First-principles data

Formula	Case	Functional	Remark	Transition level above valence band of GaN (+2/0) [eV]
Si on Ga's site with added H near the interface of Al2O3 on GaN(0001)	3.5 Å into the GaN from its (0001) gallium-face interface with Al2O3 (interface 1)	r2SCAN meta-GGA	one site in one model; the passivant doesn't stay bonded at the defect; its depth differs with its charge; the same calculation in HSE06 missed its lab check	2.00